Computed values

crystal & space group & functional & largest on-site spin moment (sphere-integrated) [Bohr magnetons] \\
\hline
TiCoRhGa & F-43m & DFT-r2SCAN & 1.42 \\
V$_6$RuRh$_5$ & P2/m, No. 10 & DFT-r2SCAN & 0.70 \\